[HSE06 on r2SCAN geometries] aminated m-HfO2(001) with 3.8 NH2 and 3.8 OH per nm², all in bridging positions, recoil ejection of H from the surface, primary knock-on atom H in the topmost position, 1 H–N bond to the slab, directed along the normal toward vacuum, 1.06 nm² cell, 0 K (remark: not checked against measurements): frozen-atom removal energy (to take neutral H far away with every atom frozen) = 5.16 eV
[r2SCAN+rVV10 on r2SCAN geometries] surface formed when 3.1 O atoms per nm² are added to clean Ge(100) with p(2×2) dimer buckling, recoil ejection of Ge from the surface, kick along the outward normal to the Ge atom, which has 1 Ge-Ge and 3 Ge-O bonds to the surface and is outermost, 1.28 nm² cell at 0 K (remark: the same calculation in r2SCAN missed its lab check on differences between elements' cohesive energies): frozen-atom removal energy (to take neutral Ge far away with every atom frozen) = 7.46 eV
[r2SCAN+rVV10 on r2SCAN geometries] bare (100) face of W, recoil ejection of W from the surface, recoil direction 25° off the outward surface normal, random unblocked azimuth, given to an outermost W atom with 9 W-W bonds to the surface, 0.80 nm² supercell, 0 K (remark: the same calculation in r2SCAN missed its lab check on differences between elements' cohesive energies; r2SCAN probably overstates the slab's magnetism; the free atom's calculated spin isn't the real one's): frozen-atom removal energy (to take neutral W far away with every atom frozen) = 8.21 eV
[RPBE on r2SCAN geometries] copper (111) (clean starting surface, added fluorine coverage 6.1 nm⁻²), recoil ejection of F from the surface, topmost F, bonded to 3 Cu atoms of the slab, initial velocity along the outward normal, 0.66 nm² supercell, T = 0 K (remark: the same calculation in r2SCAN missed its lab check on differences between elements' cohesive energies): frozen-atom removal energy (to take neutral F far away with every atom frozen) = 3.57 eV
[RPBE on r2SCAN geometries] self-standing graphene sheet, recoil ejection of C from the surface, recoil direction 25° off the outward surface normal, random unblocked azimuth, given to an outermost C atom with 3 C-C bonds to the surface, 3.91 nm² supercell, 0 K (remark: the same calculation in r2SCAN missed its lab check on differences between elements' cohesive energies; may be of another electronic state than r2SCAN's): frozen-atom removal energy (to take neutral C far away with every atom frozen) = 14.99 eV
[HSE06 on r2SCAN geometries] H/Si0.5Ge0.5(100)-(2×1) (1 H per dimer atom) + HCl (3.3 nm⁻²), recoil ejection of GeHSiCl3 from the surface, outward normal recoil direction for the entire GeHSiCl3 unit, held by 1 Ge-Ge and 1 Ge-Si bonds to the surface, Ge 3.46 Å below the uppermost atom, 1.22 nm² slab at 0 K (remark: not checked against measurements): frozen-atom removal energy (to take neutral GeHSiCl3 far away with every atom frozen) = 4.18 eV
[PBEsol on r2SCAN geometries] initially bare Mo(110), then modified (added F: 3.6 per nm²), recoil ejection of F from the surface, kick along the outward normal to the F atom, which has 3 F-Mo bonds to the surface and is outermost, 0.84 nm² cell at 0 K (remark: the same calculation in r2SCAN missed its lab check on differences between elements' cohesive energies): frozen-atom removal energy (to take neutral F far away with every atom frozen) = 5.70 eV
[RPBE on r2SCAN geometries] chlorinated α-Al2O3(0001), with 5.1 terminal Cl and 5.1 bridging OH per nm², recoil ejection of Cl from the surface, primary knock-on atom Cl in the topmost position, 1 Cl–Al bond to the slab, directed along the normal toward vacuum, 1.37 nm² cell, 0 K (remark: not checked against measurements): frozen-atom removal energy (to take neutral Cl far away with every atom frozen) = 5.07 eV
[HSE06 on r2SCAN geometries] AlN(0001), with three F for every four top Al atoms, recoil ejection of F from the surface, kick along the outward normal to the F atom, which has 2 F-Al bonds to the surface and lies 0.49 Å below the highest atom, 1.00 nm² cell at 0 K (remark: not checked against measurements): frozen-atom removal energy (to take neutral F far away with every atom frozen) = 6.93 eV
[r2SCAN+rVV10 on r2SCAN geometries] wz-ZnO(10-10) (bare, then O exchanged for 2 F, 0.7/nm²), recoil ejection of ZnF from the surface, collective outward-normal kick to ZnF including bridging ligands, 2 Zn-O, 1 Zn-F and 1 F-Zn surface bonds, Zn 1.36 Å below the highest atom, 1.34 nm² cell, 0 K (remark: not checked against measurements): frozen-atom removal energy (to take neutral ZnF far away with every atom frozen) = 6.52 eV
[r2SCAN+rVV10 on r2SCAN geometries] a-InGaZnO4 with each replaced O exchanged for 2 F, 7.7 per nm², starting from the bare surface, recoil ejection of ZnF from the surface, kick along the outward normal to the group ZnF as a whole with ligands that it shared with its neighbours, which has 1 Zn-O, 3 Zn-F and 1 F-Ga bonds to the surface and whose Zn lies 1.01 Å below the highest atom, 1.16 nm² cell at 0 K (remark: not checked against measurements; a learned potential made the glass): frozen-atom removal energy (to take neutral ZnF far away with every atom frozen) = 9.17 eV
[r2SCAN+rVV10 on r2SCAN geometries] Si(111), with one H on each top Si atom, then modified (added HF: 1.7 per nm²), recoil ejection of F from the surface, kick along the outward normal to the F atom, which has 1 F-Si bond to the surface and lies 0.10 Å below the highest atom, 1.15 nm² cell at 0 K (remark: the same calculation in r2SCAN missed its lab check on differences between elements' cohesive energies): frozen-atom removal energy (to take neutral F far away with every atom frozen) = 6.61 eV